Computed values

With binary-encounter-Bethe (BEB) theory on G0W0 levels//ωB97X-D3(BJ), we obtain for gaseous Ga(NEt2)3 (name: tris(diethylamido)gallium) (remark: this method missed its lab check) a maximum total ionisation cross section by electron impact of 46.9 Å². With binary-encounter-Bethe (BEB) theory on Hartree-Fock orbitals with an ωB97M-V threshold, we obtain for gaseous SnCl2(NMe3) (name: dichloro(trimethylamine)tin) (remark: this method missed its lab check) a maximum total ionisation cross section by electron impact of 20.2 Å². With binary-encounter-Bethe (BEB) theory on G0W0 levels//ωB97X-D3(BJ), we obtain for gaseous Mn(OH)(acac) (name: (acetylacetonato)(hydroxo)manganese) (remark: not checked against measurements) a maximum total ionisation cross section by electron impact of 21.3 Å² and an electron kinetic energy at the ionisation cross-section peak (E_peak) of 86 eV. With binary-encounter-Bethe (BEB) theory on Hartree-Fock orbitals with an ωB97M-V threshold, we obtain for gaseous Zn(OMe)2 (name: dimethoxozinc) (remark: this method missed its lab check) a maximum total ionisation cross section by electron impact of 11.5 Å². Calculations on gaseous Mg(SiMe3)Cl (name: chloro(trimethylsilyl)magnesium) with binary-encounter-Bethe (BEB) theory on Hartree-Fock orbitals with an ωB97M-V threshold (remark: this method missed its lab check) yield a maximum total ionisation cross section by electron impact of 18.2 Å². With binary-encounter-Bethe (BEB) theory on Hartree-Fock orbitals with an ωB97M-V threshold, we obtain for gaseous SnMe3(OSiMe3) (name: trimethyl(trimethylsiloxo)tin) (remark: this method missed its lab check) a maximum total ionisation cross section by electron impact of 25.5 Å². Calculations on gaseous La(OH) (name: hydroxolanthanum) with binary-encounter-Bethe (BEB) theory on G0W0 levels//ωB97X-D3(BJ) (remark: not checked against measurements) yield a maximum total ionisation cross section by electron impact of 10.4 Å² and an electron kinetic energy at the ionisation cross-section peak (E_peak) of 46 eV. With binary-encounter-Bethe (BEB) theory on G0W0 levels//ωB97X-D3(BJ), we obtain for gaseous ZrCl4(C2H4) (name: tetrachloro(ethylene)zirconium) (remark: not checked against measurements) a maximum total ionisation cross section by electron impact of 23.1 Å² and an electron kinetic energy at the ionisation cross-section peak (E_peak) of 70 eV. Calculations on gaseous GaMe3(C2H4) (name: (ethylene)trimethylgallium) with binary-encounter-Bethe (BEB) theory on G0W0 levels//ωB97X-D3(BJ) (remark: this method missed its lab check) yield a maximum total ionisation cross section by electron impact of 19.0 Å². With binary-encounter-Bethe (BEB) theory on G0W0 levels//ωB97X-D3(BJ), we obtain for gaseous WH4 (name: tungsten tetrahydride) (remark: not checked against measurements) a maximum total ionisation cross section by electron impact of 7.99 Å² and an electron kinetic energy at the ionisation cross-section peak (E_peak) of 62 eV. Calculations on gaseous SnH(CF3) (name: hydrido(trifluoromethyl)tin) with binary-encounter-Bethe (BEB) theory on Hartree-Fock orbitals with an ωB97M-V threshold (remark: this method missed its lab check) yield a maximum total ionisation cross section by electron impact of 8.24 Å². Calculations on gaseous Mo(NtBu)2F2 (name: bis(tert-butylimido)difluoromolybdenum) with binary-encounter-Bethe (BEB) theory on G0W0 levels//ωB97X-D3(BJ) (remark: not checked against measurements) yield a maximum total ionisation cross section by electron impact of 33.6 Å² and an electron kinetic energy at the ionisation cross-section peak (E_peak) of 80 eV. With binary-encounter-Bethe (BEB) theory on G0W0 levels//ωB97X-D3(BJ), we obtain for gaseous Rh(EtCp)(cod) (name: (1,5-cyclooctadiene)(ethylcyclopentadienyl)rhodium) (remark: not checked against measurements) a maximum total ionisation cross section by electron impact of 48.5 Å² and an electron kinetic energy at the ionisation cross-section peak (E_peak) of 70 eV. With binary-encounter-Bethe (BEB) theory on G0W0 levels//ωB97X-D3(BJ), we obtain for gaseous RuF3(NH2) (name: amidotrifluororuthenium) (remark: not checked against measurements; a ground state's spin is unsure) a maximum total ionisation cross section by electron impact of 11.3 Å² and an electron kinetic energy at the ionisation cross-section peak (E_peak) of 101 eV. Calculations on gaseous InMe(NH2) (name: amido(methyl)indium) with binary-encounter-Bethe (BEB) theory on Hartree-Fock orbitals with an ωB97M-V threshold (remark: this method missed its lab check) yield a maximum total ionisation cross section by electron impact of 10.0 Å². With binary-encounter-Bethe (BEB) theory on Hartree-Fock orbitals with an ωB97M-V threshold, we obtain for gaseous SbMe2(NEtMe) (name: (ethylmethylamido)dimethylantimony) (remark: this method missed its lab check) a maximum total ionisation cross section by electron impact of 21.1 Å².